Simulation summary

* InGaSSe2, sheet, two layers, turned 180°, Se over In: LDA (VWN) computed band gap 0.0 eV